With HSE06, we obtain for cadmium incorporated on the gold sublattice (CdAu) in intermetallic La3Au3Bi4 in I-43d (1 of 12 replaced) a calculated largest gap near E_F of 0.660 eV and a calculated gap between the highest occupied and lowest unoccupied levels of 0.000 eV.

With r2SCAN, we obtain for the (010) surface of Sc2InN3 in Pmmn (4.5 Å film) a surface energy γ of 1.2 J m-2.

With HSE06, we obtain for the LaPSZn(11-20) surface in R-3m (6.5 Å thin film) an average nearest-neighbor distance ⟨d_NN⟩ of 2.564 Å, a slab thickness d between the centres of the outermost atoms of 5.136 Å and a shortest interatomic distance d_min of 2.379 Å.

Calculations on molybdenum incorporated on the tungsten sublattice (MoW) in intermetallic TaW2 in I4/mmm (1 of 18 replaced) with HSE06 yield a ΔE_sub of -0.1 eV.

Calculations on In2GaSb3 (indium gallium antimonide) in P2_1 with r2SCAN yield a calculated gap between the highest occupied and lowest unoccupied levels of 0.028 eV.

Calculations on intermetallic ScHfIr2 in P4/mmm with PBEsol yield a density of states within about 0.2 eV of the Fermi energy of 0.476 states/eV per atom, a Fermi velocity averaged over the Fermi surface of 5.126 10⁵ m/s, an arithmetic mean of the Voigt and Reuss shear moduli of 73.97 GPa, a Young's modulus E in the Hill approximation of 196.3 GPa, a second-order elastic constant C11 of 282.1 GPa and a second-order elastic constant C12 of 121.3 GPa.

With BEEF-vdW, we obtain for the (110) surface of MgRuCoSi in F-43m (10.3 Å film) a density of states within about 0.2 eV of the Fermi energy of 0.775 states/eV per atom.

Calculations on a neutral Nb vacancy in Hf2NbAl in P4/mmm (32-atom cell, from the pure elements) with HSE06 (remark: doubtful: it includes the strain energy of another functional's geometry) yield a formation energy of 1.1 eV.

With vdW-DF3-opt2, we obtain for a neutral Rh-on-V antisite (next to 8 V) in V8Rh in I4/mmm (27-atom cell, Rh-rich) (remark: doubtful: it includes the strain energy of another functional's geometry) a formation energy of -1.4 eV.

Calculations on the (001) surface of Cs2MgCl4 in I4/mmm (8.4 Å film) with PBEsol yield a surface energy γ of 0.1 J m-2.

Calculations on the neutral phosphorus vacancy (VP) in Al3GaN3P in Amm2 (64-site supercell) with BEEF-vdW yield a net spin magnetic moment per cell of 0.989 Bohr magnetons and a maximum atom-resolved spin moment of 0.035 Bohr magnetons.

With LDA, we obtain for the (010) surface of VTaO4 in P21/c (9.4 Å film) a net magnetization of 0.3 μB/atom.

Calculations on cadmium incorporated on the gold sublattice (CdAu) (11-fold site) in intermetallic Au2Zn3Sn2 in P6_3/mmc (1 of 12 replaced) with r2SCAN yield a length of lattice vector a of 4.509 Å, a lattice constant c of 15.89 Å, an avg. dopant–NN distance (11 neighbors) of 2.846 Å and a change in average atomic volume of 0.916 %.

Calculations on the neutral chlorine vacancy (VCl) (site 2 of 2) in CsScTl2Cl6 (cesium scandium thallium chloride) in R3 (30-site supercell) with PBEsol yield a net spin magnetic moment per cell of 1 Bohr magnetons and a maximum atom-resolved spin moment of 0.226 Bohr magnetons.

Calculations on Au substituting for Mn in KMnCO3F in P-6c2 (1 in 6) with HSE06 (remark: not the ground state) yield a calculated largest gap near E_F of 2.153 eV, a calculated gap between the highest occupied and lowest unoccupied levels of 2.153 eV, a net spin magnetic moment per cell of 24 Bohr magnetons and a maximum atom-resolved spin moment of 4.431 Bohr magnetons.

With LDA, we obtain for the BrF2HgRb(0 1 0) surface in P2_1/m (4.8 Å thin film) a conduction band minimum below the vacuum level of 3.8 eV.